- V_O defect in the interface region of a-SiO2 on a-InGaZnO4, 3.1 Å from interface 2 in a-InGaZnO4, coordinated by 1 Ga, 1 In and 1 Zn: HSE06 (remark: one site in one model; the glass itself may hold the carrier; not converged with the cell's size; a lower structure may be missing; this method missed its lab check) transition level above valence band of amorphous InGaZnO4 (+2/0) 2.35 eV, transition level below conduction band of amorphous InGaZnO4 (+2/0) 0.27 eV, transition level above valence band of amorphous SiO2 (+2/0) 3.52 eV, transition level below conduction band of amorphous SiO2 (+2/0) 3.95 eV